Computed values

1. the reaction HCl* → Cl* + H* on Si-terminated MnP-type RhSi(011) (axes b < a < c) precovered with 8.8 Cl per nm², 1.58 nm² cell: r²SCAN+rVV10//rev-vdW-DF2 (remark: the same calculation in rev-vdW-DF2 missed its lab check on clean surfaces' barriers; the saddle has no imaginary mode on a rigid slab) activation barrier from the adsorbed reactant 0.48 eV, reverse activation barrier from the separately adsorbed products 1.14 eV
2. clean W(110), surface W atom (bonded to 10 W, and to N of the adsorbate; 0.1 Å above the adsorbate-free surface's top heavy atom; one of 3 alike) beside intact adsorbed N2O, at a coverage of 0.88/nm²: PBEsol ΔSCF on r²SCAN+rVV10 geometries (remark: its lab check passed, but had no case like this; at best metastable, as a reacted form is lower) core-level W 4f7/2 binding energy (from the Fermi level, calibrated to one measured line) 31.32 eV, core-level W 4f7/2 binding-energy shift (relative to the substrate's own line) -0.08 eV
3. subsurface N migration toward the (110) surface of Nb, 1.6 N atoms/nm², from the most stable subsurface site within 2.15 Å of the surface to the most stable surface site: rev-vdW-DF2 (remark: this method missed its lab check) overall barrier (without zero-point energy) 0.86 eV, zero-point correction to the barrier -0.03 eV, rate prefactor (300 °C) 8.8e+12 s⁻¹
4. rutile GeO$_2$, lanthanum dopant on a germanium site, growth conditions Δμ_La = 0 eV and Δμ_Ge = 0 eV, measured from the elemental solids or gases: r²SCAN with HSE06 band edges (remark: not converged with the cell's size; not checked against measurements) formation energy with Fermi level at valence band top (charge 0) 1.67 eV, formation energy with Fermi level at valence band top (charge -1) 2.84 eV, formation energy with Fermi level in mid gap 0.97 eV
5. unterminated amorphous Al$_2$O$_3$, recoil ejection of Al from the surface, PKA: Al with 4 Al–O bonds to the surface, depth from topmost atom: 1.23 Å, direction: outward normal, cell: 1.11 nm², temperature: 0 K: r²SCAN molecular dynamics (remark: not checked against measurements; a learned potential made the glass) outward kinetic energy left to the Al once it has escaped (estimated after a recoil of 21.75 eV) 3.43 eV
6. otherwise H-covered Ge(001)-2×1, reaction SiHCl3(g) → SiHCl2* + Cl* (dissociative adsorption; SiHCl2 goes to the Ge atom and Cl to the B atom) at the two atoms of one dimer (bare Ge and bare B), 2.56 nm² cell: transition-state theory on r²SCAN+rVV10 (remark: this method missed its lab check on barriers) log10 of the rate of crossing the barrier in s⁻¹ (from the gas at 1 Torr, per free site, 300 °C) -0.5, log10 of the rate of crossing the barrier in s⁻¹ (from the gas at 1 Torr, per free site, 400 °C) -0.3, log10 of the rate of crossing the barrier in s⁻¹ (from the gas at 1 Torr, per free site, 500 °C) -0.1, log10 of the rate constant of crossing the barrier in s⁻¹ (from the adsorbed state, 300 °C) 7.6, log10 of the rate constant of crossing the barrier in s⁻¹ (from the adsorbed state, 400 °C) 8.2, log10 of the rate constant of crossing the barrier in s⁻¹ (from the adsorbed state, 500 °C) 8.6
7. HfO2/SiO2 on Si0.75Ge0.25(001) strained to Si, Si atom (bonded to 1 H at 1.48 Å, 2 Si at 2.32 to 2.33 Å and 1 Ge at 2.38 Å; bonded to the added H; 1.6 Å into the Si0.75Ge0.25 from the Si0.75Ge0.25/SiO2 interface at the channel's upper face) at a Si vacancy with added 3 H (charge 0; spin moment 1 μB; 2.9 Å into the Si0.75Ge0.25 from the Si0.75Ge0.25/SiO2 interface at the channel's upper face) in a stack: PBEsol ΔSCF on HSE06 geometries (remark: atoms' shifts narrowly missed their lab check; one small model of the interface; the alloy is an ordered stand-in; the mean of any spin-split line; the frozen core made Si's shifts 12% too large in test molecules) core-level Si 2p binding-energy shift (relative to the mean line inside the Si0.75Ge0.25 without the defect) -0.16 eV
8. wet-chemical oxidation of the Ge-H bond in a GeH(SiH$_3$)$_2$-H cluster representing SiGe by aqueous ClO⁻, one-step oxidation, [etchant] = 1 M, 3 extra explicit H2O: ωB97M-V/C-PCM//B3LYP-D4 (remark: this method missed its lab check; the change with temperature is unreliable; B3LYP-D4 and ωB97M-V disagree, so the saddle may be misplaced; only the oxidant's O transfer was searched, and its Cl transfer may be much faster; ωB97M-V's barriers for Ge and SiGe are far above those from measured etch rates) log10 of the Eyring rate per bond in s⁻¹ (80 °C, 1 mol/L of etchant) -8.1
9. the aqueous half-reaction [TiO2Cl(OH)]²⁻ + 2 H2O + H⁺ + e⁻ ⇌ [TiCl(OH)4(H2O)]²⁻: PBE0-D3(BJ)/SMD//B3LYP-D4 with 12 explicit outer waters (remark: the method's mean absolute error on like measurements is 0.19 V) standard reduction potential vs SHE -0.39 V
10. clean Ru(0001), band of the up-and-down vibration of H bonded to three Ru (mixed with the in-plane vibration of H bonded to three Ru; one mode per cell) at the reacting site after the step BH3 → BH2* + H*, simulation cell of 1.0 nm²: r²SCAN+rVV10 (remark: not checked against measurements; the product may have lower forms) infrared intensity (per cell, field normal to the surface) 0.0 km/mol
11. single P atom on a pristine freestanding 1H-MoS$_2$ monolayer, transition-state structure for through-plane transport: r²SCAN+rVV10 net spin moment 1 μB
12. an O vacancy with added N near the interface of amorphous Al2O3 on bixbyite In2O3(001), 7.3 Å into the bixbyite In2O3 from interface 1: HSE06 (remark: one site in one model; the defect moves or rebonds away from this site; this method missed its lab check) isotropic N-14 hyperfine coupling of the atom with the most spin (charge state +4) 44.3 MHz
13. amorphous InZnO_x (In/Zn = 1/5), Zn atom (neighbours O at 1.93, 1.93 and 2.08 Å; nearest metal Zn at 2.47 Å; 2.16 Å from the defect) with the most spin in its sphere at an O vacancy holding one H (charge 0; as H on metal; the missing O was bonded to 1 In and 3 Zn; nearest metals Zn at 1.7 Å, Zn at 2.0 Å, Zn at 2.2 Å, In at 2.7 Å and Zn at 3.2 Å): HSE06 on r²SCAN geometries (remark: a learned potential made the glass) net s spin on the atom (in its PAW sphere) 0.076 electrons, net p spin on the atom (in its PAW sphere) 0.074 electrons, net d spin on the atom (in its PAW sphere) -0.001 electrons
14. single B atom adsorbed on clean MgO(100): HSE06//r²SCAN+rVV10 (remark: the same calculation in r2SCAN+rVV10 missed its lab check on barriers) hopping diffusion barrier in the easiest direction 1.380 eV
15. zinc-blende GaP (F-43m), Cd on Ga's site next to Mg on Ga's site, in its lowest form at each charge: HSE06 (remark: the pair may not be bound; not checked against measurements) lowest principal value of the elastic dipole (positive if it expands the crystal) (charge -2, Fermi level at the valence band top) 8.1 eV, middle principal value of the elastic dipole (positive if it expands the crystal) (charge -2, Fermi level at the valence band top) 9.1 eV, highest principal value of the elastic dipole (positive if it expands the crystal) (charge -2, Fermi level at the valence band top) 9.7 eV
16. CoSi (P2$_1$3), phosphorus at an interstitial site, preferred site: substitutional P_Si with a Si_Co antisite and an off-lattice Co, nearest neighbours of P: 6 Co, 2 Si, P supplied by PH$_3$, H$_2$ as by-product: PBEsol on rescaled r²SCAN geometries (remark: not checked against measurements) solution energy (without zero-point energy) 5.44 eV, solution energy (with zero-point energy from r2SCAN) 5.27 eV